Formula	System	Method	Final-state C–Al bond length (new bond) [Å]	Final-state In–N bond length (new bond) [Å]
otherwise clean AlN(101̄0) surface	reaction In(CH3)2* → InCH3* + CH3* (decomposition of an adsorbed fragment; the group's CH3 moves to a surface Al atom that is three or more bonds from its site, and its In atom bonds to a surface N atom that is two bonds from its site) at two bonded surface atoms (Al-H and N-In(CH3)2), calculated in a cell of 1.23 square nanometers	r2SCAN+rVV10	2.00	2.44